| compound | symmetry | system | functional | remark | result |
|---|---|---|---|---|---|
| MoSi<sub>2</sub>C<sub>3</sub> | Imm2, No. 44 | - | DFT (PBE) | - | density of states within about 0.2 eV of the Fermi energy 0.456 states/eV per atom |
| Si<sub>2</sub>CGe | P3m1, No. 156 | (11-20) face, 8.5 Å thick | DFT (PBEsol) | doubtful | density of states within about 0.2 eV of the Fermi energy 0.170 states/eV per atom |
| CaPd<sub>2</sub>As<sub>2</sub> | I4/mmm, No. 139 | - | vdW-DF | - | density of states within about 0.2 eV of the Fermi energy 0.367 states/eV per atom |
| ordered W<sub>0.25</sub>Mo<sub>0.75</sub> | R-3m, No. 166 | (0001) face, 5.5 Å thick | DFT (PBE) | - | density of states within about 0.2 eV of the Fermi energy 1.126 states/eV per atom |
| theta-TaN | P-6m2 | (11-20) surface, 4.4 Å film | DFT (PBEsol) | - | density of states within about 0.2 eV of the Fermi energy 1.001 states/eV per atom |
| D019 MoCo<sub>3</sub> | P6<sub>3</sub>/mmc, No. 194 | - | DFT (PBEsol) | - | density of states within about 0.2 eV of the Fermi energy 0.791 states/eV per atom; spin polarization around the Fermi energy -9.82 %; maximum local spin moment 0.364 μB |
| KNiS<sub>2</sub> | C2/c, No. 15 | (001) face, 10.2 Å thick | DFT (r2SCAN) | - | density of states within about 0.2 eV of the Fermi energy 0.734 states/eV per atom |
| MnO | - | (110)-oriented slab, approximately 9 Å thick, with Fe on the outermost Mn sites | DFT (PBE) | - | density of states within about 0.2 eV of the Fermi energy 0.791 states/eV per atom; spin polarization around the Fermi energy -2.26 %; maximum local spin moment 4.219 μB |
| Pt | - | (111)-oriented slab, thickness ≈ 14 Å | WC | - | density of states within about 0.2 eV of the Fermi energy 1.869 states/eV per atom |
| SbTaSe<sub>4</sub> | Cm, No. 8 | 2D form, 1L | DFT-LDA | - | density of states within about 0.2 eV of the Fermi energy 0.282 states/eV per atom |
| Ag3In | C2/m | (100) surface, 15.1 Å film | DFT (PBE) | - | density of states within about 0.2 eV of the Fermi energy 0.300 states/eV per atom |
| CV<sub>2</sub> | P-3m1, No. 164 | (10-10) face, 5.0 Å thick | DFT (PBE) | - | density of states within about 0.2 eV of the Fermi energy 1.269 states/eV per atom |